bare W(110) versus amorphous SiO2 with 4.1 OH per nm², initial uptake of (cyclopentadienyl)tris(dimethylamido)hafnium after the inhibitor C6H6 (100 Pa; a full layer wherever it stays), precursor at 10 Pa; transition-state theory on rev-vdW-DF2//r2SCAN+rVV10 (no better than guessing on published processes) (remark: this method missed its lab check on sticking probabilities; first steps on ideal surfaces, not a film's selectivity; one patch of a glass that a learned potential made; the slab has a lower form; this approach missed its lab check on selectivity; uptake on W(110) is rough); base-10 logarithm of the uptake rate on W(110) relative to SiO$_{2}$ at 150 °C: -18.7; base-10 logarithm of the uptake rate on W(110) relative to SiO$_{2}$ at 250 °C: -17.2; base-10 logarithm of the uptake rate on W(110) relative to SiO$_{2}$ at 350 °C: -16.1